DFT-PBEsol run on FePtNi6 in Pmm2, +1% biaxial strain in the (010) plane finished: longest distance from Ni to its first shell of neighbours = 2.590 Å, strain normal to the (010) plane = -0.867 %
DFT-PBE run on Ir3Ni3Cd8 in C2/m, +1.6% biaxial strain in the (010) plane finished: longest distance from Ni to its first shell of neighbours = 3.204 Å, strain normal to the (010) plane = -1.769 %
DFT-PBE run on PtNi₃Si₄ in Cmc2₁, under uniaxial strain of +1.6% in the [010] direction finished: longest distance from Ni to its first shell of neighbours = 2.826 Å, mean transverse strain = -0.490 %
DFT (LDA) run on Pt₇NiGe₂Si₆ in Pm, under uniaxial strain of -0.8% in the [100] direction finished: longest distance from Ni to its first shell of neighbours = 2.861 Å, mean transverse strain = 0.266 %